{"compound": "Pt4ZrSc5", "space_group": "P4/mmm", "method": "r²SCAN", "11 component of the elastic stiffness tensor in Voigt notation [GPa]": 180, "12 component of the elastic stiffness tensor in Voigt notation [GPa]": 100, "13 component of the elastic stiffness tensor in Voigt notation [GPa]": 94.2, "33 component of the elastic stiffness tensor in Voigt notation [GPa]": 145, "44 component of the elastic stiffness tensor in Voigt notation [GPa]": 55.5, "66 component of the elastic stiffness tensor in Voigt notation [GPa]": 47.1}
{"compound": "Al3Ga2Zn", "space_group": "P-1", "method": "r²SCAN", "remark": "metallic, and in good metals electrons carry most of the heat", "bulk-to-shear modulus ratio": 4.52, "vl [km/s]": 4.53, "shear-wave speed cs [km/s]": 1.87, "average speed of sound [km/s]": 2.12, "Debye temperature (ΘD) [K]": 250, "minimum phonon thermal conductivity [W/m-K]": 0.72}
{"compound": "VPt6Ga", "space_group": "P4/mmm", "method": "r²SCAN", "net spin moment [Bohr magnetons per atom]": 0.00}
{"compound": "GaZnCu3", "space_group": "Cmcm", "method": "r²SCAN", "main component Vzz of the EFG tensor at Zn [×10²¹ V/m²]": -3.30, "zinc electric field gradient (EFG) asymmetry parameter": 0.08, "abs(CQ) for Zn [MHz]": 9.74, "highest ν_NQR(Zn) [MHz]": 2.92, "main component Vzz of the EFG tensor at Ga [×10²¹ V/m²]": -4.00, "gallium electric field gradient (EFG) asymmetry parameter": 0.22}
{"compound": "Fr2PaI6", "space_group": "Fm-3m", "method": "r2SCAN+rVV10", "dNN(Pa–I) [Å]": 3.02, "dNN(Fr–I) [Å]": 4.22}
{"compound": "Tl3PaPo4", "space_group": "Cmmm", "method": "r2SCAN+rVV10", "dNN(Pa–Po) [Å]": 3.02, "dNN(Tl–Po) [Å]": 3.36}
{"compound": "LaSbS2Br2", "space_group": "P21/c", "method": "r2SCAN+rVV10", "dE_g/dP [meV/GPa]": -21.7, "computed change in band gap per unit volumetric strain [eV]": 0.52, "computed rate of change of the minimum vertical gap with the natural logarithm of volume [eV]": 1.03, "bulk modulus −V(∂P/∂V) [GPa]": 23.9}
{"compound": "In4BaGe2", "space_group": "P42/mnm", "method": "r²SCAN", "average Bader volume of Ba [Å^3]": 29.1, "average Bader volume of In [Å^3]": 26.1, "average Bader volume of Ge [Å^3]": 28.0}
{"compound": "Pt2VNb5", "space_group": "P-4m2", "method": "r²SCAN", "dNN(Nb–V) [Å]": 2.55, "nearest-neighbour spacing d(Nb–Nb) [Å]": 2.56, "dNN(Nb–Pt) [Å]": 2.83}
{"compound": "Ca5RhAu4", "space_group": "P4/mmm", "method": "r²SCAN", "dNN(Ca–Rh) [Å]": 2.99, "dNN(Ca–Au) [Å]": 3.11}
{"compound": "Rb2LiRhH6", "space_group": "P-3m1", "method": "r²SCAN", "4p orbital population per Rb atom (occupied states)": 6.0, "Rb 4p-band center vs. VBM (occupied states) [eV]": -9.93, "4d orbital population per Rh atom (occupied states)": 8.4, "Rh 4d-band center vs. VBM (occupied states) [eV]": -0.96, "1s orbital population per H atom (occupied states)": 1.3, "H 1s-band center vs. VBM (occupied states) [eV]": -1.82}
{"compound": "Sc4ZnGeC2", "space_group": "P-6m2", "method": "r²SCAN", "interband part of Im ε(ω) at a photon energy of 0.5 eV": 17, "interband part of Im ε(ω) at a photon energy of 0.75 eV": 19, "interband part of Im ε(ω) at a photon energy of 1 eV": 16, "interband part of Im ε(ω) at a photon energy of 1.25 eV": 19, "interband part of Im ε(ω) at a photon energy of 1.5 eV": 21, "interband part of Im ε(ω) at a photon energy of 2 eV": 15}